Computed values

Task: estimate the r2SCAN+rVV10 result for CuMnIn₂Se₄ in I4̄2m, no. 121.
Answer: 5p orbital population per In atom (occupied states) 1.5, 4p orbital population per Se atom (occupied states) 4.7 and occupied Se 4p band centre relative to EF -4.69 eV

Q: What does r2SCAN give for Sr₂Pt₅Si₃ in Ibam, no. 72?
A: The 5d orbital population per Pt atom (occupied states) is 9.1, the occupied Pt 5d band centre relative to EF is -3.82 eV, the 3p orbital population per Si atom (occupied states) is 2.9 and the occupied Si 3p band centre relative to EF is -4.21 eV.

Task: estimate the r2SCAN result for Li₂Pd(IO₃)₆ in P3, no. 143.
Answer: 4d orbital population per Pd atom (occupied states) 7.9, normalized first moment of the occupied Pd 4d projected density of states about the VBM -3.76 eV, 5p orbital population per I atom (occupied states) 2.2, normalized first moment of the occupied I 5p projected density of states about the VBM -5.06 eV, 2p orbital population per O atom (occupied states) 4.9 and normalized first moment of the occupied O 2p projected density of states about the VBM -2.46 eV

Task: estimate the r2SCAN result for YGeSe in P4/nmm, no. 129.
Answer: 4d orbital population per Y atom (occupied states) 1.9, 4s orbital population per Ge atom (occupied states) 1.5, occupied Ge 4s band centre relative to EF -7.92 eV, 4p orbital population per Ge atom (occupied states) 2.7, 4p orbital population per Se atom (occupied states) 4.6 and occupied Se 4p band centre relative to EF -2.95 eV

Task: estimate the r2SCAN+rVV10 result for ordered BI₂Br in Pm, no. 6.
Answer: 2p orbital population per B atom (occupied states) 2.2, 5p orbital population per I atom (occupied states) 5.0, normalized first moment of the occupied I 5p projected density of states about the VBM -1.69 eV, 4p orbital population per Br atom (occupied states) 5.1 and normalized first moment of the occupied Br 4p projected density of states about the VBM -2.66 eV

Q: What does r2SCAN give for Y3NiRh2In3 in P-62m?
A: The 5s orbital population per In atom (occupied states) is 1.1, the occupied In 5s band centre relative to EF is -5.93 eV, the 5p orbital population per In atom (occupied states) is 2.2 and the occupied In 5p band centre relative to EF is -2.60 eV.

Task: estimate the r2SCAN+rVV10 result for BiSiTe₃ in R3̄, no. 148.
Answer: 6s orbital population per Bi atom (occupied states) 2.0, normalized first moment of the occupied Bi 6s projected density of states about the VBM -10.91 eV, 6p orbital population per Bi atom (occupied states) 2.6, 3p orbital population per Si atom (occupied states) 2.6, 5s orbital population per Te atom (occupied states) 1.8 and normalized first moment of the occupied Te 5s projected density of states about the VBM -11.03 eV

Task: estimate the r2SCAN result for BaSr₂CaPt in P4/mmm, no. 123.
Answer: 5p orbital population per Ba atom (occupied states) 6.0, occupied Ba 5p band centre relative to EF -14.04 eV, 5d orbital population per Pt atom (occupied states) 9.6 and occupied Pt 5d band centre relative to EF -2.94 eV